Calculated properties

| Formula | Case | Method | Remark | Result |
|---|---|---|---|---|
| loss of one I atom from adsorbed AlFI to the surface, forming AlF* and I*, on Al-terminated Ni2Al3(10-11) | - | r2SCAN+rVV10//rev-vdW-DF2 | this method puts whole depositions too far uphill | ΔE of reaction with adsorbates at infinite separation -0.65 eV |
| Al/Ru-terminated RuAl(110): AlH3(N(CH3)3)* -> AlH2(N(CH3)3)* + H* | - | optB88-vdW//rev-vdW-DF2 | this method puts whole depositions too far uphill | ΔE of reaction with adsorbates at infinite separation -0.22 eV |
| otherwise clean Ge(001)-2×1 under +1.5% in-plane strain | reaction PH2* → PH* + H* (decomposition of an adsorbed fragment; the group's H moves to a surface Ge atom that is two bonds from its site, and its P atom bonds to a surface Ge atom that is two bonds from its site) at the two atoms of one dimer (Ge-PH2 and Ge-H), 2.64 nm² supercell | RPBE//r2SCAN+rVV10 | not checked against measurements; a state with two lone dangling bonds may have a lower, spin-polarized form | net energy change on reaction, ΔE 0.74 eV |
| the reaction CH3CH2OH* → CH2CH2OH* + H* on Mo(110) precovered with 1.7 PhEt per nm² | 1.75 nm² cell, PhEt: ethylbenzene | RPBE//rev-vdW-DF2 | not checked against measurements; the search may have missed a lower arrangement of the layer | ΔE of reaction with adsorbates at infinite separation -0.06 eV |